Computed values

strontium aluminum lead oxide (SrAl₂PbO₆) (P4/mmm, no. 123), P = 1.5 GPa / LAK / density of states N(E) averaged over approximately E_F ± 0.2 eV: 0.490 states/eV per atom
C1 N1 Ti2 (P4/mmm, no. 123), P = 8 GPa / GFN1-xTB (tight binding) (remark: without LO-TO splitting) / highest phonon wavenumber at q = 0 (without LO–TO splitting): 537 cm^-1